DFT results

Ti2MoSi2 (P4/mbm)
functional: HSE06 hybrid DFT
DOS within ~0.4 eV of EF: 0.333 states/eV per atom

Pt3Ni (P-6m2), neutral Ni-on-Pt antisite defect (NiPt) (next to 12 Pt), 36-site supercell
functional: DFT (PBEsol)
DOS within ~0.4 eV of EF: 1.571 states/eV per atom
spin polarisation near the Fermi level: -39.83 %
total magnetization of the cell: 15.07 μ_B
maximum spin magnetic moment on a single atom: 0.886 μ_B